Calculated properties

## Mn3Ge (I4/mmm)
DFT-PBEsol results
D(E) averaged from about 0.4 eV below to about 0.4 eV above E_F: 0.709 states/eV per atom
spin polarization near E_F: -37.06 %
largest single-site spin moment (m_max): 2.639 μB
experiment: ordered moment = 1.9 μB (D0_22, for Mn, 298 K, composition Mn3.4Ge, site II)

## P2Sb2Ti3Zr (P3m1, trigonal), neutral antisite zirconium on the antimony sublattice (next to 3 Ti and 3 Zr), calculated in a cell of 32 atoms
DFT-r2SCAN results
D(E) averaged from about 0.4 eV below to about 0.4 eV above E_F: 0.562 states/eV per atom

## Ag3Br2Cl2 (P-1, triclinic)
GFN1-xTB (tight binding) results
D(E) averaged from about 0.4 eV below to about 0.4 eV above E_F: 0.377 states/eV per atom

## alpha-iron disilicide
DFT-HSE06 results
D(E) averaged from about 0.4 eV below to about 0.4 eV above E_F: 0.273 states/eV per atom

## WRu2Ir (Cmcm)
DFT-r2SCAN results
D(E) averaged from about 0.4 eV below to about 0.4 eV above E_F: 0.633 states/eV per atom
G_VRH: 208.7 GPa
polycrystalline Young's modulus (Hill): 522.8 GPa
Poisson's ratio (Voigt–Reuss–Hill average): 0.253
v_L (polycrystal): 6.098 km/s
polycrystalline shear wave velocity: 3.507 km/s

## GeSi2Sn (Imm2, orthorhombic), neutral missing silicon atom (next to 1 Ge, 1 Si and 2 Sn), calculated in a cell of 32 atoms
DFT-PBEsol results
D(E) averaged from about 0.4 eV below to about 0.4 eV above E_F: 0.176 states/eV per atom

## Se7TaTeW3 (P3m1, trigonal), substitutional bismuth on the tellurium site, on 1 of 4 sublattice sites
r²SCAN+rVV10 results
D(E) averaged from about 0.4 eV below to about 0.4 eV above E_F: 0.174 states/eV per atom

## Hf4VC5 (R-3m), neutral C vacancy (site 1 of 3), 30-atom cell
DFT-HSE06 results
D(E) averaged from about 0.4 eV below to about 0.4 eV above E_F: 0.169 states/eV per atom

## Cr3Si-type triniobium aluminide, substitutional bismuth on the niobium site, on 1 of 24 sublattice sites
DFT (LDA) results
D(E) averaged from about 0.4 eV below to about 0.4 eV above E_F: 1.034 states/eV per atom

## Ca2CuNi3Si2 (P3m1, trigonal), neutral antisite silicon on the copper sublattice, calculated in a cell of 32 atoms
r²SCAN+rVV10 results
D(E) averaged from about 0.4 eV below to about 0.4 eV above E_F: 0.459 states/eV per atom

## Al3Pt2 (P-3m1, trigonal), neutral missing platinum atom, calculated in a cell of 45 atoms
DFT-PBEsol results
D(E) averaged from about 0.4 eV below to about 0.4 eV above E_F: 0.212 states/eV per atom

## MgMnSn4 (Fmmm, orthorhombic), neutral missing manganese atom, calculated in a cell of 24 atoms
HISS results
D(E) averaged from about 0.4 eV below to about 0.4 eV above E_F: 0.410 states/eV per atom
spin polarization near E_F: -2.82 %
net spin magnetisation per cell: 3.587 μB
largest single-site spin moment (m_max): 4.268 μB

## CN3Nb2Ta2 (Cm, monoclinic), substitutional bismuth on the niobium site (next to 2 C and 4 N), 25% Bi doping
WC results
D(E) averaged from about 0.4 eV below to about 0.4 eV above E_F: 0.350 states/eV per atom

## Hf5Si3 (P63/mcm, hexagonal), substitutional indium on the silicon site, on 1 of 12 sublattice sites
mBEEF results
D(E) averaged from about 0.4 eV below to about 0.4 eV above E_F: 0.462 states/eV per atom

## L12 Pd3Ti, substitutional gallium on the titanium site, on 1 of 8 sublattice sites
DFT-PBEsol results
remark: doubtful
D(E) averaged from about 0.4 eV below to about 0.4 eV above E_F: 0.302 states/eV per atom

## CaNi4Sb2 (P42/mnm, tetragonal)
DFT (LDA) results
D(E) averaged from about 0.4 eV below to about 0.4 eV above E_F: 0.895 states/eV per atom

## C3GeSi3Sn (P3m1, trigonal)
DFT-PBEsol results
D(E) averaged from about 0.4 eV below to about 0.4 eV above E_F: 0.159 states/eV per atom

## AlCa2Cu3Ge4 (P-4m2, tetragonal), neutral antisite germanium on the copper sublattice (8-fold site), calculated in a cell of 30 atoms
DFT-r2SCAN results
D(E) averaged from about 0.4 eV below to about 0.4 eV above E_F: 0.222 states/eV per atom

## NbPd5Ag2 (I4/mmm), Au substituting for Pd (next to 4 Ag, 2 Nb and 6 Pd), 1 in 20
DFT-PBEsol results
remark: doubtful: it relaxed to a cell whose proportions differ from the given one's by over 8%
D(E) averaged from about 0.4 eV below to about 0.4 eV above E_F: 0.496 states/eV per atom

## TiTa2Si2 (P4/mbm)
v2-sregTM results
D(E) averaged from about 0.4 eV below to about 0.4 eV above E_F: 0.347 states/eV per atom

## Lu3BiO3 (C2/m)
DFT-PBEsol results
D(E) averaged from about 0.4 eV below to about 0.4 eV above E_F: 0.129 states/eV per atom

## CoGaPdTi (I-4m2, tetragonal), substitutional germanium on the gallium site, on 1 of 8 sublattice sites
DFT-r2SCAN results
D(E) averaged from about 0.4 eV below to about 0.4 eV above E_F: 0.651 states/eV per atom

## MnNb2Ta2 (I4/mmm, tetragonal), substitutional scandium on the tantalum site, on 1 of 10 sublattice sites
DFT-PBEsol results
D(E) averaged from about 0.4 eV below to about 0.4 eV above E_F: 0.968 states/eV per atom

## PPt5Sn (P4/mmm, tetragonal), neutral missing platinum atom (11-fold site), calculated in a cell of 28 atoms
r²SCAN+SOC results
D(E) averaged from about 0.4 eV below to about 0.4 eV above E_F: 0.355 states/eV per atom

## PtY2Zn5 (P21/m, monoclinic)
DFT-r2SCAN results
D(E) averaged from about 0.4 eV below to about 0.4 eV above E_F: 0.463 states/eV per atom

## FeCo4Ga3 (R-3m), Ir substituting for Co (8-fold site), 1 in 16
DFT-r2SCAN results
D(E) averaged from about 0.4 eV below to about 0.4 eV above E_F: 0.523 states/eV per atom
spin polarization near E_F: -9.62 %
net spin magnetisation per cell: 24.7 μB
largest single-site spin moment (m_max): 3.043 μB

## AlCu9NiRu (P3m1, trigonal)
r²SCAN+rVV10 results
D(E) averaged from about 0.4 eV below to about 0.4 eV above E_F: 0.578 states/eV per atom

## MoN6Ta5 (P31m, trigonal), neutral missing tantalum atom (6-fold site), calculated in a cell of 36 atoms
r²SCAN+SOC results
D(E) averaged from about 0.4 eV below to about 0.4 eV above E_F: 0.170 states/eV per atom

## Co2Cr2Nb3V (I4mm, tetragonal)
DFT-PBEsol results
D(E) averaged from about 0.4 eV below to about 0.4 eV above E_F: 1.035 states/eV per atom
G_VRH: 56.18 GPa
polycrystalline Young's modulus (Hill): 155.7 GPa
highest Gamma-point phonon wavenumber of the calculated cell: 296.8 cm⁻¹
formation energy referenced to the P4/mmm phases of V2CrCo and Nb2CrCo: 25.94 meV/atom
Poisson's ratio (Voigt–Reuss–Hill average): 0.386

## titanium(III) sulfide (R-3, rhombohedral), substitutional chlorine on the sulfur site, on 1 of 18 sublattice sites
DFT-PBEsol results
D(E) averaged from about 0.4 eV below to about 0.4 eV above E_F: 0.613 states/eV per atom

## CaGa6Ni4 (P-6m2, hexagonal)
HISS results
D(E) averaged from about 0.4 eV below to about 0.4 eV above E_F: 0.276 states/eV per atom

## Ba2O9Ta5 (P4/mmm, tetragonal), substitutional sulfur on the oxygen site (site 1 of 4), on 1 of 18 sublattice sites
TM results
D(E) averaged from about 0.4 eV below to about 0.4 eV above E_F: 0.204 states/eV per atom